Formula, Symmetry, Theory, Volume per atom [Å3/atom]
Al₂Ca₂Si₃Zn, P3m1, DFT (r2SCAN), 21.1
AsIr₆Mn₇Na, P4/nmm, DFT (r2SCAN), 14.7